DFT results

r²SCAN gives Mg2SeTe [P3m1] (+4.5% shear strain between [0001] and [1-100]) an energy relative to the unstrained cell of 2.481 meV/atom and a shear stress of 0.585 GPa.
PET-MAD-S 1.6 (machine-learned potential) gives CaSrBiAsO6 [R3, #146] a lowest optical phonon at the zone centre (negative if imaginary) of 100.0 cm⁻¹.
LDA gives SnSi3 [P-3m1] a volume of 22.6 Å³/atom.
SevenNet-l3i5 (machine-learned potential) gives ScPt2Ni [P4/mmm, #123] a bulk modulus of 190 GPa.
AM05 gives Y2RuSi2 [P4/mbm, #127] a volume of 18.5 Å³/atom.
r²SCAN predicts that Ba2OsInO6 [Fm-3m] (remark: not the ground state) has a net moment of 0.30 μB/atom.
r²SCAN gives GeSn2Te3 [C2/m, #12] a lattice constant a of 7.629 Å, a lattice constant b of 4.406 Å, a lattice constant c of 10.83 Å, a density of 6.321 g/cm³, a mean distance to the nearest neighbour of 3.097 Å and a mean distance from Ge to its 6 nearest neighbours of 3.031 Å.
PBEsol gives TiV2Rh9 [P-3m1, #164] a density of states within about 0.4 eV of the Fermi level of 0.704 states/eV per atom, a shear modulus (Hill average) of 167.2 GPa, a Young's modulus (Hill average) of 418.1 GPa, a highest zone-centre vibration of the computed cell of 278.7 cm⁻¹, an energy of mixing from TiRh3 and VRh3 in the Pm-3m structure of -9.088 meV/atom and a Poisson's ratio (Hill average) of 0.250.
HSE06+BSE gives KScO2 [P63/mmc, #194] a binding energy of the lowest direct exciton of 1.026 eV, an energy of the lowest bright exciton of 4.997 eV and a refractive index at 589 nm with excitons of 1.986.
r²SCAN gives RbK3Na4S4 [I4mm, #107] (applied [100]–[001] shear of +3.6%) an energy relative to the unstrained cell of 1.287 meV/atom and a shear stress of 0.436 GPa.
PET-OMat-S (machine-learned potential) gives Ti4InSiC2 [P-6m2, #187] a shear modulus (Hill average) of 98.04 GPa, a Young's modulus (Hill average) of 238.5 GPa, an elastic constant C11 of 272.7 GPa, an elastic constant C12 of 81.94 GPa, an elastic constant C13 of 67.52 GPa and an elastic constant C33 of 282.6 GPa.
r²SCAN gives CsBaP [P4/nmm] a volume of 43.7 Å³/atom.